Calculated properties

Calculations on a surface Ru atom (bonded to 2 H and 9 Ru, and to C of the adsorbate; 0.1 Å above the adsorbate-free surface's top heavy atom) beside intact adsorbed C2H2 on H_fcc/Ru(0001) at θ_H = 1 (at a coverage of 0.99/nm²) with RPBE ΔSCF on r²SCAN+rVV10 geometries (remark: at best metastable, as a reacted form is lower; a bond of the surface opens) yield a core-level Ru 3d5/2 binding energy (from the Fermi level, calibrated to one measured line) of 280.00 eV and a core-level Ru 3d5/2 binding-energy shift (relative to the substrate's own line) of 0.00 eV.